{"compound": "wurtzite ZnO", "space_group": "P63mc", "system": "Pd on Zn's site, net spin 3 μB at charge +1 and 2 μB at charge 0", "method": "HISS + one-dimensional multiphonon theory with HSE06 coupling", "remark": "such values missed their lab check badly, and real capture can be far faster", "σp(T = 300 K) for direct multiphonon capture of a hole at a defect of charge 0 [cm²]": 3.4e-16}
{"compound": "quartz (SiO2)", "space_group": "P3221", "system": "pair made of substitutional sulfur on the oxygen site and substitutional boron on the silicon site (S_{O}–B_{Si}), charge 0, C1 symmetry, local vibrational mode: the 2nd highest of 4", "method": "HSE06 at r²SCAN's lattice", "remark": "its lab check passed, but had no case like this", "harmonic vibrational wavenumber [cm⁻¹]": 1329}
{"compound": "KC8", "space_group": "Fddd", "system": "r2SCAN structure, axes a < b < c", "method": "hybrid DFT (HSE06)", "areal ballistic conductance for transport normal to the (111) plane [×10¹⁵ S/m²]": 0.437}
{"compound": "alpha-Al2O3", "system": "iron interstitial (Fe_{i}), charge +1, spin 3/2, about Ci symmetry, nucleus: Al with 6 O at 1.84 to 1.98 Å, 3.68 Å from the atom with the most spin, mean of 2 alike", "method": "hybrid DFT (HSE06)", "²⁷Al quadrupolar coupling constant [MHz]": -2.44, "EFG asymmetry parameter η": 0.88, "site spin magnetisation (Voronoi-cell integration) [electrons]": 0.003, "s-orbital spin population in the atom's PAW sphere [electrons]": 0.001, "p-orbital spin population in the atom's PAW sphere [electrons]": 0.001}
{"compound": "bare W(110)", "system": "Mo(CO)6 adsorbed on a full inhibitor layer of (dimethylamino)trimethylsilane (bound by SiMe3(NMe2) → SiC5H14N* + ½ H2; 2.0 per nm²), 1.48 nm² cell", "method": "r²SCAN+rVV10", "remark": "it binds more strongly between the inhibitors", "shortest distance from the molecule's C to an inhibitor's H [Å]": 2.66, "h(Mo) of the precursor above the uppermost heavy atom of the unperturbed layer [Å]": 2.2, "net Bader charge of the adsorbed molecule [e]": -0.07}
{"compound": "gas-phase reaction NiF → Ni + F", "method": "CCSD(T)//PBE0-D3(BJ)", "remark": "a ground state's spin is unsure; a large T1 diagnostic; the program warned about an electronic state", "bond-breaking enthalpy at 298 K [kJ/mol]": 391.0}
{"compound": "the aqueous equilibrium [Cu(C2H3N3)(H2O)2]⁺ ⇌ [Cu(C2H3N3)(OH)] + H2O + H⁺", "system": "ligand, in any protonation state: 1,2,4-triazole", "method": "ωB97M-V/SMD//B3LYP-D4 with 12 explicit outer waters", "remark": "this method missed its lab check; the method's mean absolute error on like measurements is 1.6 log units; a structure keeps a stray imaginary mode", "acidity constant pK_a at 25 °C": 8.1, "ΔrG⦵(25 °C) [kJ/mol]": 46.3}
{"compound": "amorphous gallium zinc oxide with an atomic Ga:Zn ratio of 1:1", "system": "Ga atom (bonded to 4 O at 1.83 to 1.95 Å), defect-free, quenched sample 1", "method": "HSE06 on r²SCAN geometries", "remark": "such values missed their lab check; a learned potential made the glass", "NQCC C_Q for Ga-71 [MHz]": -19.1}
{"compound": "gaseous RuH2F", "system": "name: fluorodihydridoruthenium", "method": "ωB97M-V//ωB97X-D3(BJ)", "Ru 4d component of the MO hosting the attached electron after geometry relaxation of the anion [%]": 64, "Ru 5s component of the MO hosting the attached electron after geometry relaxation of the anion [%]": 30, "F 2p component of the MO hosting the attached electron after geometry relaxation of the anion [%]": 4, "RMS radius of the excess-electron orbital in the relaxed anion [Å]": 1.5}
{"compound": "3C-SiC:As (F-43m, [As] = 3.0×10²¹ cm⁻³, 6.25% of C sites)", "system": "periodic array of neutral dopants, at the undoped r2SCAN lattice, no spin-orbit coupling", "method": "HSE06 on r²SCAN geometries", "remark": "not checked against measurements", "doping-induced shift of the lowest level of the split conduction band edge [eV]": -0.934, "fraction of conduction-band-edge spectral weight in the lowest of the split levels [%]": 32, "change in energy on doping of the second-lowest level arising from the conduction band edge splitting [eV]": 0.033, "CB-edge spectral weight in the 2nd-lowest split level [%]": 66}
{"compound": "vitreous GeO2", "system": "reaction Ge-O + H2O → Ge-OH + H-O of one molecule with one Ge-O bond, at one 1.77 Å bond picked for a low transition state and for a low product, with the attacked Ge bonded to 4 O, and the leaving O to 2 Ge at an angle of 114° to the bond", "method": "r²SCAN on r²SCAN+rVV10 geometries", "remark": "the same calculation in r2SCAN+rVV10 missed its lab check on reaction energies; a learned potential made the glass", "ΔEr with respect to the isolated gas molecule and the empty glass host (exothermic if < 0) [eV]": -0.68}
{"compound": "gas-phase negative ion formation via e⁻ + MoCl(CO)4 → Mo(CO)4 + Cl⁻", "method": "PBE0-D3(BJ)//ωB97X-D3(BJ)", "remark": "not checked against measurements", "thermochemical threshold Eth(0 K) [eV]": -0.46}
{"compound": "gaseous WF5(NHMe)", "system": "name: pentafluoro(methylamido)tungsten", "method": "B2GP-PLYP-D3(BJ)//ωB97X-D3(BJ)", "remark": "not checked against measurements", "vertical ionization energy [eV]": 10.80, "VEA [eV]": 1.96, "adiabatic EA [eV]": 2.47, "first VDE of the corresponding monoanion [eV]": 2.91}
{"compound": "amorphous indium gallium oxide with an atomic In:Ga ratio of 3:1", "system": "In atom (neighbours O at 2.14, 2.20, 2.21, 2.33, 2.41 and 2.48 Å; H at 1.84 Å; nearest metal In at 3.33 Å; 1.84 Å from the defect) at interstitial H (charge -1; as H on metal; nearest metals In at 1.8 Å, In at 2.0 Å, Ga at 2.8 Å, In at 3.0 Å and Ga at 3.7 Å)", "method": "LAK ΔSCF on r²SCAN geometries", "remark": "not checked against measurements; a learned potential made the glass; usually not the lowest form at this charge; without the cell's charged background, about 0.2 eV higher per unit of positive charge", "In 3d chemical shift in binding energy, referenced to the average of all In sites in the defect-free film [eV]": -0.27}
{"compound": "interstitial B segregated to the NiAl(110)/3C-SiC(111) interface with Si termination of the SiC", "system": "one solute atom per 1.16 nm², matched at 10:14 surface cells, rotated by 10.9°, SiC strained by 1.4% and -0.6%", "method": "RPBE", "remark": "the same calculation in r2SCAN missed its lab check; an idealized interface, with no sites tried inside the SiC; a lower, rearranged form isn't counted", "Rice-Wang change in cleavage work per impurity atom (negative when embrittling), impurity left on the NiAl side of the cleaved interface [eV]": 0.48}
{"compound": "the reaction Rh(MeCp)(chd)* + O* → Rh(cyclo[CH2CHCHCHCHCH])(MeCp)* + OH* on Rh(211)", "system": "chd: 1,3-cyclohexadiene", "method": "harmonic transition-state theory on r²SCAN+rVV10//rev-vdW-DF2", "remark": "the same calculation in rev-vdW-DF2 missed its lab check on barriers; a bond is so stretched that an adsorbate may be little more than its pieces; the slab's lower magnetic state isn't used", "log10 of the backward rate constant in site⁻¹ s⁻¹ at 300 °C and unit coverages": -18.4}
{"compound": "splitting by OH⁻ dissolved in water of the Si-Si bond between adjacent SiH2 units of the ring SiH2(SiH2)5 (a cluster standing in for amorphous silicon)", "system": "3 further explicit waters, etchant at 1 mol/L, associative path", "method": "ωB97M-V/C-PCM//B3LYP-D4", "remark": "this method missed its lab check; the change with temperature is unreliable", "per-bond log10 TST rate (rate in s⁻¹) for 1 M etchant at T = 80 °C": 4.5}
{"compound": "reaction cyclo[CH2CH2CH2CH2CH]* → cyclo[CH2CH2CH2CHCH]* + H* on Si-terminated NiSi2(111)", "method": "harmonic transition-state theory on RPBE//rev-vdW-DF2", "log10(kf/s⁻¹) at 200 °C": -1.3, "log10(kf/s⁻¹) at 300 °C": 1.2, "log10(kf/s⁻¹) at 400 °C": 3.0, "log10 of the backward rate constant in site⁻¹ s⁻¹ at 300 °C and unit coverages": 5.4}
{"compound": "4H-SiC", "space_group": "P63mc", "system": "Au on Si's site, on the hexagonal site of Si, net spin 2 μB at charge -1 and 1 μB at charge -2", "method": "hybrid DFT (HSE06)", "remark": "such energies were too low in their lab check", "vertical emission energy for radiative capture of an electron by the defect in charge state -1 [eV]": 0.75, "vertical excitation energy from the defect level to the CBM, initial charge state -2 [eV]": 1.28, "vertical emission energy for radiative capture of a hole by the defect in charge state -2 [eV]": 1.86, "vertical hole photoionization energy of the defect in charge state -1 [eV]": 2.39}
{"compound": "solid Al(C5H6ClO2)3 (C5H6ClO2 has SMILES CC(=O)C(Cl)=C(C)[O-])", "system": "molecular crystal, space group C2/c, 2 formula units per primitive cell", "method": "rev-vdW-DF2", "remark": "this method missed its lab check on differences between like compounds; this functional's sublimation energies depend on the pseudopotentials", "electronic sublimation energy (no vibrational corrections) [kJ/mol]": 150.8, "molar enthalpy of sublimation at T = 298 K, taken as the electronic sublimation energy minus 2RT [kJ/mol]": 145.8, "energy cost of breaking up the lattice into free molecules without geometry relaxation [kJ/mol]": 155.0, "energy change on relaxing an isolated molecule from its crystal geometry [kJ/mol]": -4.2}
{"compound": "(111) SrTiO3/LaScO3 perovskite SL", "system": "1 and 1 cation planes in turn, stress-free, space group Pc, pseudocubic axes a ≤ b ≤ c, single domain at 0 K and fixed strain", "method": "DFT (PBEsol)", "remark": "the same calculation in r2SCAN+rVV10 missed its lab check; the cell is polar, so this may be a frozen ferroelectric's response; omits the quantum motion that keeps real SrTiO3 non-polar", "avg. static dielectric constant κ": 44.1, "static εr normal to the layers": 45.4, "a-axis static dielectric constant": 45.0, "b-axis static dielectric constant": 43.7, "static permittivity εc": 43.7}
{"compound": "N-Si2 dangling bond near the polar Al0.25Ga0.75N/Si3N4 interfaces", "system": "5.2 Å into the amorphous Si3N4 from interface 1, the metal face, (0001), of Al0.25Ga0.75N against Si3N4, total charge +1, reaction: N-H + H on an anion → bare N + H2", "method": "DFT (r2SCAN)", "remark": "one path at one site in one model; the bonds that change differ from those named; a lower spin state wasn't relaxed; only H's modes are counted; not checked against measurements", "ZPE correction to Ea,fwd with ordinary hydrogen (protium) [eV]": -0.322, "ZPE correction to Ea,fwd with D in place of H [eV]": -0.228, "zero-point energy correction to the reverse barrier for hydrogen [eV]": -0.062, "zero-point correction to the reverse barrier with deuterium [eV]": -0.044, "ZPE(final state) − ZPE(initial state), H isotope [eV]": -0.261, "ZPE correction to ΔE_rxn with D in place of H [eV]": -0.184}
{"compound": "SiF2I on a C54 TiSi2(131) surface terminated by both Si and Ti atoms (indexed with a < b < c)", "method": "r²SCAN+rVV10//rev-vdW-DF2", "remark": "the same calculation in rev-vdW-DF2 missed its lab check", "formation energy relative to HF(g), SiH4(g), HI(g) and H2(g) [eV]": -5.39}
{"compound": "Al substituting for one Ru atom at a depth of 0.3 Å in Ru(10-11)", "method": "r²SCAN+rVV10 on rescaled rev-vdW-DF2 geometries", "remark": "the same calculation in rev-vdW-DF2 missed its lab check on pure metals", "energy to replace one ruthenium atom with aluminum using the elemental solids as reservoirs [eV]": -1.66, "segregation energy relative to the equivalent site 4.4 Å below the surface (negative if this site is favored) [eV]": -0.95}
{"compound": "interstitial H near the interface of Si3N4 on Si(001)", "system": "0.5 Å into the Si from interface 1, bonded to 1 N at charge +1, bonded to 2 Si at charge -1", "method": "TASK", "remark": "one site in one model; one charge is only metastable; the H stays a proton, with its electrons on the stack's own atoms; the same calculation in HSE06 missed its lab check", "Fermi energy relative to the Si VBM at which charge states +1 and 0 are equally stable [eV]": 1.38}
{"compound": "Al(CH3CH(CH2)CH3)3/RuAl(100) (Al-terminated)", "method": "detailed balance with unit sticking on rev-vdW-DF2", "remark": "this method missed its lab check on binding energies", "log10(k_des/s⁻¹) at 200 °C": 3.5, "log10(k_des/s⁻¹) at 300 °C": 6.3, "log10(k_des/s⁻¹) at 400 °C": 8.2}
{"compound": "m-ZrO2 (100) slab in vacuum (P21/c, 6 cation layers)", "system": "with 1 × (O replaced by 2 Cl) on each face per 28 Å² cell", "method": "LDA on r²SCAN+rVV10 geometries", "remark": "not checked against measurements", "specific surface energy (mean of both faces, relative to the crystal and free HCl and H2O at 0 K) [J/m2]": 0.86, "relative energy ΔE with the bulk m-phase (P21/c) and isolated HCl and H2O at 0 K as reference states [meV per cation]": 247.3, "energy of the exchange reaction between the bare film and HCl, evolving H2O, per O replaced by 2 Cl (negative if exothermic) [eV]": -1.659, "abs(E_vac(top face) − E_vac(bottom face)) [eV]": 0.00}
{"compound": "gas-phase dissociative attachment (e + RuI(CO)3 → CO + RuI(CO)2⁻)", "method": "r²SCAN-D4//ωB97X-D3(BJ)", "remark": "not checked against measurements", "thermochemical threshold Eth(0 K) [eV]": -1.33}
{"compound": "reaction Al(CH3CH(CH3)O)(N(CH3)2)2* → Al(N(CH3)2)2* + CH3CH(CH3)O* on Al-terminated Al3Ti(110)", "method": "harmonic transition-state theory on optB88-vdW//rev-vdW-DF2", "remark": "the same calculation in rev-vdW-DF2 missed its lab check on barriers", "log10(kf/s⁻¹) at 200 °C": 6.2, "log10(kf/s⁻¹) at 300 °C": 7.4, "log10(kf/s⁻¹) at 400 °C": 8.3, "log10 of the backward rate constant in site⁻¹ s⁻¹ at 300 °C and unit coverages": 6.4, "log10 of the reactive sticking coefficient at 300 °C": 0.0}
{"compound": "amorphous-phase Ga2O3", "system": "Ga atom (neighbours O at 1.85, 1.89 and 1.98 Å; nearest metal Ga at 3.14 Å; 2.42 Å from the defect) with the most spin in its sphere at an O vacancy holding one H (charge 0; as H on metal; the missing O was bonded to 3 Ga; nearest metals Ga at 2.2 Å, Ga at 2.4 Å, Ga at 2.6 Å, Ga at 3.1 Å and Ga at 3.3 Å)", "method": "DFT (r2SCAN)", "remark": "a learned potential made the glass; this form is never the stable one in HSE06", "s-orbital spin population in the atom's PAW sphere [electrons]": 0.230, "p-orbital spin population in the atom's PAW sphere [electrons]": 0.144, "on-site d spin population (PAW sphere) [electrons]": -0.004}
{"compound": "interstitial O in amorphous In-Ga-Zn oxide (In:Ga:Zn = 2:1:3)", "system": "at a site where it rests at charge 0 as a peroxide ion, with O bonded to Zn at 2.01 Å, Zn at 2.01 Å, Zn at 2.05 Å, and O bonded to Zn at 1.92 Å, In at 2.20 Å", "method": "hybrid DFT (HSE06)", "remark": "a learned potential made the glass; not checked against measurements, and a related check on crystals missed; a single hole may be bound too weakly; one site in one model", "effective two-electron correlation energy (U_eff) [eV]": -0.81}
{"compound": "interfacial Si dangling bond (O₂Si back-bonds) at the Si(111)/SiO2 interface", "system": "1.4 Å into the amorphous SiO2 from interface 1, total charge 0, reaction: Si• + NH3 → Si-NH2 + H", "method": "r²SCAN + harmonic transition-state theory", "remark": "one path at one site in one model; the released atom ends up bonded, not free; an end point may not be fully relaxed; more than one step, with one saddle converged; only H's modes are counted, with one too many at the saddle; no tunnelling; not checked against measurements", "kf,H/kf,D at 125 °C": 1.0, "kf,H/kf,D at 400 °C": 1.0}